Simulation summary

| Formula | Symmetry | Method | Theoretical band gap E<sub>g</sub> [eV] |
|---|---|---|---|
| Hf2TiCN2 | Imm2 | HISS | 0.00 |
| MgPb<sub>3</sub>Sn<sub>2</sub>Te<sub>6</sub> | C2/m | HSE | 0.88 |